Crystal & Space group & Functional & Density of states within about 0.4 eV of the Fermi energy [states/eV per atom] \\
\hline
Ta2NbMo2S10 & P1 & SOGGA & 0.425 \\